HSEsol run on KLi2AcBi2 in P-3m1, (11-20) facet, thickness t = 4.9 Å finished: ionization energy = 3.59 eV
vdW-DF-cx run on IrSn4 in C2/m, neutral Ir monovacancy, 30-atom supercell finished: density of states N(E) averaged over approximately EF ± 0.4 eV = 0.417 states/eV per atom